Simulation summary

BLYP predicts that Zr₆Cr₃Ir₂Pt intermetallic (Cmmm, #65) (remark: doubtful: it includes the strain energy of another functional's geometry) has an enthalpy of mixing ΔH_mix from the P4/mmm end members Zr₂CrPt and Zr₂CrIr of -0.894 meV atom⁻¹.